First-principles data

- Cs2Yb2AsP (P4mm): r²SCAN+rVV10 principal EFG component Vzz at the As site 3.53 ×10²¹ V/m², electric field gradient asymmetry η at the arsenic nucleus 0.00, abs(CQ) for As 26.6 MHz, maximum arsenic nuclear quadrupole resonance (NQR) frequency 13.3 MHz, principal EFG component Vzz at the P site 1.46 ×10²¹ V/m², electric field gradient asymmetry η at the phosphorus nucleus 0.00
- Bi1 Pd1 Sb1 (#11): r²SCAN+rVV10 principal EFG component Vzz at the Pd site -1.98 ×10²¹ V/m², electric field gradient asymmetry η at the palladium nucleus 0.95, abs(CQ) for Pd 31.5 MHz, maximum palladium nuclear quadrupole resonance (NQR) frequency 8.40 MHz, principal EFG component Vzz at the Bi site 5.88 ×10²¹ V/m², electric field gradient asymmetry η at the bismuth nucleus 0.74
- CaS2O6 (R3): r²SCAN+rVV10 principal EFG component Vzz at the Ca site -1.16 ×10²¹ V/m², electric field gradient asymmetry η at the calcium nucleus 0.00, abs(CQ) for Ca 1.15 MHz, maximum calcium nuclear quadrupole resonance (NQR) frequency 0.246 MHz
- SrZn2GeSi (I4mm): r²SCAN principal EFG component Vzz at the Sr site 2.38 ×10²¹ V/m², electric field gradient asymmetry η at the strontium nucleus 0.00, abs(CQ) for Sr 17.5 MHz, maximum strontium nuclear quadrupole resonance (NQR) frequency 2.92 MHz, principal EFG component Vzz at the Zn site -2.42 ×10²¹ V/m², electric field gradient asymmetry η at the zinc nucleus 0.72
- Am2Hf2O7 pyrochlore: r²SCAN principal EFG component Vzz at the Hf site 31.9 ×10²¹ V/m², electric field gradient asymmetry η at the hafnium nucleus 0.00, abs(CQ) for Hf 2599 MHz, maximum hafnium nuclear quadrupole resonance (NQR) frequency 557 MHz
- Ba1 Ca1 Ga1 Ge1 (#38): r²SCAN principal EFG component Vzz at the Ge site -6.68 ×10²¹ V/m², electric field gradient asymmetry η at the germanium nucleus 0.02, abs(CQ) for Ge 31.7 MHz, maximum germanium nuclear quadrupole resonance (NQR) frequency 5.28 MHz
- Li1 P1 Pd1 Se4 (#140): r²SCAN principal EFG component Vzz at the Li site 0.01 ×10²¹ V/m², electric field gradient asymmetry η at the lithium nucleus 0.00, abs(CQ) for Li 0.0095 MHz, maximum lithium nuclear quadrupole resonance (NQR) frequency 0.0048 MHz, principal EFG component Vzz at the P site -1.10 ×10²¹ V/m², electric field gradient asymmetry η at the phosphorus nucleus 0.00
- Ag1 N1 O2 (#5): r²SCAN+rVV10 principal EFG component Vzz at the O site -17.9 ×10²¹ V/m², electric field gradient asymmetry η at the oxygen nucleus 0.72, abs(CQ) for O 11.1 MHz, maximum oxygen nuclear quadrupole resonance (NQR) frequency 3.08 MHz
- Al1 Cu1 La2 Se5 (#36): r²SCAN principal EFG component Vzz at the Cu site 3.75 ×10²¹ V/m², electric field gradient asymmetry η at the copper nucleus 0.03, abs(CQ) for Cu 20.0 MHz, maximum copper nuclear quadrupole resonance (NQR) frequency 9.99 MHz, principal EFG component Vzz at the Al site -0.32 ×10²¹ V/m², electric field gradient asymmetry η at the aluminum nucleus 0.26
- Al1 Fe6 Sc12 (#204): r²SCAN principal EFG component Vzz at the Sc site -2.75 ×10²¹ V/m², electric field gradient asymmetry η at the scandium nucleus 0.17, abs(CQ) for Sc 14.6 MHz, maximum scandium nuclear quadrupole resonance (NQR) frequency 3.13 MHz, principal EFG component Vzz at the Fe site -5.24 ×10²¹ V/m², electric field gradient asymmetry η at the iron nucleus 0.45
- Li2PaTaO6 (P21/c): r²SCAN principal EFG component Vzz at the Li site 0.21 ×10²¹ V/m², electric field gradient asymmetry η at the lithium nucleus 0.65, abs(CQ) for Li 0.200 MHz, maximum lithium nuclear quadrupole resonance (NQR) frequency 0.107 MHz, principal EFG component Vzz at the Pa site -7.66 ×10²¹ V/m², electric field gradient asymmetry η at the protactinium nucleus 0.71
- PdGa6Al (C2/m): r²SCAN principal EFG component Vzz at the Pd site -1.66 ×10²¹ V/m², electric field gradient asymmetry η at the palladium nucleus 0.64, abs(CQ) for Pd 26.5 MHz, maximum palladium nuclear quadrupole resonance (NQR) frequency 7.44 MHz, principal EFG component Vzz at the Al site -1.41 ×10²¹ V/m², electric field gradient asymmetry η at the aluminum nucleus 0.42
- SrCu2P4 (Fddd): r²SCAN principal EFG component Vzz at the Sr site 6.00 ×10²¹ V/m², electric field gradient asymmetry η at the strontium nucleus 0.32, abs(CQ) for Sr 44.3 MHz, maximum strontium nuclear quadrupole resonance (NQR) frequency 7.32 MHz, principal EFG component Vzz at the Cu site 1.65 ×10²¹ V/m², electric field gradient asymmetry η at the copper nucleus 0.81
- Ba1 Mg1 O7 P2 (#14): r²SCAN principal EFG component Vzz at the Ba site 11.3 ×10²¹ V/m², electric field gradient asymmetry η at the barium nucleus 0.65, abs(CQ) for Ba 64.3 MHz, maximum barium nuclear quadrupole resonance (NQR) frequency 34.3 MHz, principal EFG component Vzz at the Mg site 1.09 ×10²¹ V/m², electric field gradient asymmetry η at the magnesium nucleus 0.93
- I-Cu2WS4: r²SCAN+rVV10 principal EFG component Vzz at the Cu site 1.60 ×10²¹ V/m², electric field gradient asymmetry η at the copper nucleus 0.98, abs(CQ) for Cu 8.50 MHz, maximum copper nuclear quadrupole resonance (NQR) frequency 4.88 MHz, principal EFG component Vzz at the W site 8.13 ×10²¹ V/m², electric field gradient asymmetry η at the tungsten nucleus 0.00
- Bi1 Cr1 Te2 (#166): r²SCAN+rVV10 principal EFG component Vzz at the Bi site 59.6 ×10²¹ V/m², electric field gradient asymmetry η at the bismuth nucleus 0.00, abs(CQ) for Bi 608 MHz, maximum bismuth nuclear quadrupole resonance (NQR) frequency 101 MHz, principal EFG component Vzz at the Cr site 0.87 ×10²¹ V/m², electric field gradient asymmetry η at the chromium nucleus 0.00
- Ni2CoSe4 (Imma): r²SCAN principal EFG component Vzz at the Co site -2.73 ×10²¹ V/m², electric field gradient asymmetry η at the cobalt nucleus 0.19, abs(CQ) for Co 27.8 MHz, maximum cobalt nuclear quadrupole resonance (NQR) frequency 5.93 MHz
- Y8AuIn3 (P63mc): r²SCAN principal EFG component Vzz at the In site -4.95 ×10²¹ V/m², electric field gradient asymmetry η at the indium nucleus 0.79, abs(CQ) for In 92.5 MHz, maximum indium nuclear quadrupole resonance (NQR) frequency 14.6 MHz
- Tb6RhBr10 (P-1): r²SCAN+rVV10 principal EFG component Vzz at the Rh site 20.0 ×10²¹ V/m², electric field gradient asymmetry η at the rhodium nucleus 0.12
- As1 Mn1 Se1 (#14): r²SCAN principal EFG component Vzz at the Mn site 0.75 ×10²¹ V/m², electric field gradient asymmetry η at the manganese nucleus 0.47, abs(CQ) for Mn 6.01 MHz, maximum manganese nuclear quadrupole resonance (NQR) frequency 1.73 MHz, principal EFG component Vzz at the As site 29.1 ×10²¹ V/m², electric field gradient asymmetry η at the arsenic nucleus 0.19
- Cd1 Cr1 F6 K1 (#163): r²SCAN+U principal EFG component Vzz at the Cr site 0.33 ×10²¹ V/m², electric field gradient asymmetry η at the chromium nucleus 0.00, abs(CQ) for Cr 1.21 MHz, maximum chromium nuclear quadrupole resonance (NQR) frequency 0.607 MHz, principal EFG component Vzz at the F site 6.96 ×10²¹ V/m², electric field gradient asymmetry η at the fluorine nucleus 0.87
- Cd1 S1 Se1 Zn1 (#156): r²SCAN principal EFG component Vzz at the Se site 9.31 ×10²¹ V/m², electric field gradient asymmetry η at the selenium nucleus 0.00, principal EFG component Vzz at the S site -1.71 ×10²¹ V/m², electric field gradient asymmetry η at the sulfur nucleus 0.00, abs(CQ) for S 2.86 MHz, maximum sulfur nuclear quadrupole resonance (NQR) frequency 1.43 MHz
- Ca1 In2 (#74): r²SCAN principal EFG component Vzz at the Ca site 0.32 ×10²¹ V/m², electric field gradient asymmetry η at the calcium nucleus 0.52, abs(CQ) for Ca 0.314 MHz, maximum calcium nuclear quadrupole resonance (NQR) frequency 0.065 MHz, principal EFG component Vzz at the In site 3.39 ×10²¹ V/m², electric field gradient asymmetry η at the indium nucleus 0.49
- F13 K5 Zr2 (#12): r²SCAN principal EFG component Vzz at the Zr site -4.70 ×10²¹ V/m², electric field gradient asymmetry η at the zirconium nucleus 0.98, abs(CQ) for Zr 20.0 MHz, maximum zirconium nuclear quadrupole resonance (NQR) frequency 5.31 MHz